Calculated properties

DFT (PBE) gives a neutral C vacancy in Ge5C in P-1 (24-atom cell) a mean outward shift of the defect site's first shell of neighbours of -0.168 Å and a largest shift of a host atom of 0.711 Å.
DFT (PBE) gives V_Te[0] in zinc-blende cadmium(II) telluride in #216 (32-atom simulation cell) a mean outward shift of the defect site's first shell of neighbours of -0.093 Å and a largest shift of a host atom of 0.912 Å.
DFT (PBE) predicts that V_Ti[0] in KLaTi2O6 in #123 (40-atom simulation cell) has a mean outward shift of the defect site's first shell of neighbours of 0.130 Å and a largest shift of a host atom of 0.214 Å.
DFT (PBEsol) gives Ga_P[0] (site 3 of 4) in InGa3Al2P6 in #146 (24-atom simulation cell) a mean outward shift of the defect site's first shell of neighbours of 0.077 Å and a largest shift of a host atom of 0.161 Å.
DFT (r2SCAN) predicts that V_Al[0] (next to 1 N) in Ga4Al2As5N in #6 (24-atom simulation cell) (remark: doubtful: the result may have an error that comes from the set-up or the analysis) has a mean outward shift of the defect site's first shell of neighbours of 0.314 Å.
DFT (PBE) gives a neutral Al vacancy (site 2 of 3) in ZrAl3 in C2/m (32-atom cell) a mean outward shift of the defect site's first shell of neighbours of -0.036 Å and a largest shift of a host atom of 0.123 Å.
DFT (PBE) gives Y_Ba[0] in double perovskite barium yttrium niobate (30-atom simulation cell) a mean outward shift of the defect site's first shell of neighbours of -0.118 Å and a largest shift of a host atom of 0.188 Å.
DFT (PBE) predicts that V_Ta[0] (site 1 of 2) in LuScTa2O8 in #5 (24-atom simulation cell) has a mean outward shift of the defect site's first shell of neighbours of 0.269 Å and a largest shift of a host atom of 0.411 Å.
DFT (r2SCAN) predicts that Ge_Sn[0] (site 3 of 3) in Sn3Ge4Si5 in #156 (36-atom simulation cell) has a mean outward shift of the defect site's first shell of neighbours of -0.141 Å and a largest shift of a host atom of 0.142 Å.
DFT (PBEsol) gives V_Si[0] (site 2 of 5) in CSi5 in #156 (24-atom simulation cell) a mean outward shift of the defect site's first shell of neighbours of -0.426 Å and a largest shift of a host atom of 0.450 Å.
DFT (PBE) gives V_Si[0] (next to 3 Ge and 1 Sn) in Sn3Ge3Si4 in #8 (30-atom simulation cell) a mean outward shift of the defect site's first shell of neighbours of -0.271 Å and a largest shift of a host atom of 0.746 Å.
DFT (PBE) predicts that Sb_Pd[0] in Pd2BiSb in #187 (32-atom simulation cell) has a mean outward shift of the defect site's first shell of neighbours of 0.133 Å and a largest shift of a host atom of 0.200 Å.